First-principles data

crystal; space group; system; functional; remark; result
Mn7Ge2Sb16; R-3, rhombohedral; -; DFT (r2SCAN); -; "largest atomic magnetic moment 3.86 Bohr magnetons; magnetisation μ0M 0.43 T; magnitude of the spin polarization at the Fermi level 100 %; energy gain of the FM state over the most stable alternative spin configuration 34.1 meV per magnetic atom"
RhMn3H; Ama2, orthorhombic; -; DFT (r2SCAN); -; "shear modulus G 59 GPa; tensile modulus 151 GPa"
NbFeAgLiO5; C2, monoclinic; -; DFT (r2SCAN); -; magnetic moment 0.00 Bohr magnetons per atom
CdMgSi; Pnma, orthorhombic; -; DFT (r2SCAN); -; magnetic moment 0.00 Bohr magnetons per atom
Y3CaRb3Te7; P3m1, trigonal; species: Te, start: crystal; BEEF-vdW; the crystal is unstable; reaction energy for loss of solid Te 2.64 eV per Te atom
NbNaTe2; R-3m, rhombohedral; start: r²SCAN; G0W0 from r2SCAN; -; "quasiparticle residue ZF at the Fermi surface in G₀W₀ starting from r2SCAN 0.60; G0W0/r2SCAN relative band narrowing at EF 5 %; occupied bandwidth from G₀W₀ on top of r²SCAN 5.73 eV"
ordered K0.5Li0.5O; Cmc21, orthorhombic; -; DFT (r2SCAN); -; volume per atom 12.9 Å³ per atom
BeLi2Cl4; Pmn21, orthorhombic; -; r2SCAN0; -; "calculated minimum direct band gap 8.06 eV; crystallographic density Dx 1.88 g cm⁻³"